PBEsol run on In2Ga2AsSb3 [P1, No. 1], neutral Sb vacancy (site 3 of 3), 32-atom cell, chemical potentials of the pure elements (remark: doubtful) finished: energy of formation = 2.30 eV
PBEsol run on galena (lead monosulfide) [Fm-3m, No. 225], neutral S vacancy, 32-atom host supercell, S-rich regime finished: energy of formation = 2.07 eV
PBEsol run on WMo2C3 [P-6m2], neutral Mo vacancy, 24-atom cell, from the pure elements finished: energy of formation = 6.38 eV
PET-OMat-S (machine-learned potential) run on Si4Ge3Sn [P3m1, No. 156], neutral Si vacancy (next to 4 Si), 32-atom cell, chemical potentials of the pure elements finished: energy of formation = 3.20 eV
PET-OMAD-S (machine-learned potential) run on In2GaAlO6 [P-6m2, No. 187], neutral Ga on the In site, 30-atom cell, chemical potentials of the pure elements finished: energy of formation = -0.43 eV
PBEsol run on LiNiOS [P3m1, No. 156], neutral O vacancy, 36-atom cell, chemical potentials of the pure elements finished: energy of formation = 2.19 eV
LDA run on In2TeSe [Pmn2_1, No. 31], neutral Se on the Te site (site 1 of 2), 32-atom cell, chemical potentials of the pure elements (remark: doubtful: it includes the strain energy of another functional's geometry) finished: energy of formation = -0.27 eV
rev-vdW-DF2 run on rhombohedral zinc thioindate, neutral Zn on the In site (4-fold site), 28-atom cell, chemical potentials of the pure elements finished: energy of formation = -0.08 eV
MACE-MPA-0 (machine-learned potential) run on TaMoS4 [P-6m2, No. 187], neutral Ta vacancy, biaxially strained by +1% in the (0001) plane, supercell of 24 atoms, pure-element chemical potentials (remark: doubtful: it includes the strain energy of another functional's geometry) finished: energy of formation = 5.48 eV
PBE run on MoWO6 [P4mm, No. 99], neutral W vacancy, 32-atom cell, chemical potentials of the pure elements finished: energy of formation = 17.92 eV
r2SCAN run on HfTi2N3 [P-3m1, No. 164], neutral N vacancy (next to 6 Ti), 24-atom cell, chemical potentials of the pure elements finished: energy of formation = 3.19 eV
MACE-MPA-0 (machine-learned potential) run on GeSiC2 [P6_3mc, No. 186], neutral C vacancy (next to 3 Ge and 1 Si), 32-atom cell, chemical potentials of the pure elements finished: energy of formation = 1.93 eV
SevenNet-0+D3(BJ) (machine-learned potential) run on normal spinel dimagnesium titanate [Fd-3m, No. 227], neutral Mg vacancy, 28-atom cell, chemical potentials of the pure elements finished: energy of formation = 9.04 eV
PBEsol run on GeSi3O8 [Cmmm, No. 65], neutral Li interstitial, 24-atom cell, chemical potentials of the pure elements finished: energy of formation = 2.47 eV
PBE run on PtTe [R-3m], neutral Pt vacancy, 28-atom cell, Te-rich finished: energy of formation = 1.14 eV
r2SCAN run on hafnium(IV) silicate (HfSiO4) [Pmn2_1, No. 31], neutral O self-interstitial, 48-atom cell, chemical potentials of the pure elements finished: energy of formation = 2.06 eV
r2SCAN run on HfWO5 [Pm, No. 6], neutral W self-interstitial, 28-atom cell, chemical potentials of the pure elements (remark: doubtful: it includes the strain energy of another functional's geometry) finished: energy of formation = 2.37 eV
LDA run on Hf3Nb2Ga3 [P6_3/mcm, No. 193], neutral Nb vacancy, 32-atom cell, chemical potentials of the pure elements finished: energy of formation = 3.38 eV
MACE-MPA-0 (machine-learned potential) run on SnSi2Ge3 [Cm], neutral Sn interstitial, 36-atom cell, from the pure elements finished: energy of formation = 2.56 eV
PBE+D3(BJ) run on NbWS4 [P-6m2], neutral W-on-Nb antisite, 24-atom cell, from the pure elements finished: energy of formation = 0.54 eV
PET-OMat-S (machine-learned potential) run on TaNbCo6 [P4/mmm, No. 123], neutral Co vacancy (next to 8 Co and 4 Nb), 32-atom cell, chemical potentials of the pure elements finished: energy of formation = 1.77 eV
r2SCAN run on CsAgF3 [I4/mcm, No. 140], neutral Cs vacancy, 30-atom cell, chemical potentials of the pure elements finished: energy of formation = 5.48 eV
r2SCAN+D3(BJ) run on HfZrS4 [P2/m, No. 10], neutral Zr on the Hf site, 24-atom cell, chemical potentials of the pure elements finished: energy of formation = 0.08 eV
r2SCAN+SOC run on In4Ga2P3As3 [Cm, No. 8], neutral Ga on the In site (site 3 of 4), 36-atom cell, chemical potentials of the pure elements (remark: doubtful: it includes the strain energy of another functional's geometry) finished: energy of formation = -0.20 eV